First-principles data

An O atom (bonded to 1 Ga and 2 Zn; 2.72 Å from the defect) at interstitial H (charge -1; as H on metal; nearest metals Zn at 1.8 Å, Ga at 1.8 Å, In at 2.1 Å, In at 2.7 Å and Zn at 3.1 Å) in amorphous InGaZnO$_4$ was studied in r²SCAN (remark: not checked against measurements; a learned potential made the glass; usually not the lowest form at this charge; without the cell's charged background, about 0.2 eV higher per unit of positive charge; with the core hole its sign may differ), where its initial-state ΔBE(O 1s) vs. the O mean in the defect-free film equals -0.92 eV and its defect-induced initial-state shift in the O 1s binding energy of the same atom equals -0.20 eV.